Computed values

## SiO₂(101) (α-cristobalite, 4.9 single silanols/nm²), band of the O-H stretch of weakly hydrogen-bonded OH bonded to Si (one mode per cell) at the reacting site after the step O-SiMe3* + SiH2Cl2 → O-SiH2Cl* + SiMe3Cl (earlier: SiMe3(NMe2) binds at O-H and loses NMe2 as HNMe2), simulation cell of 1.6 nm²
rev-vdW-DF2 results
remark: the product may have lower forms
avg. bond length (stretching bonds): 0.976 angstrom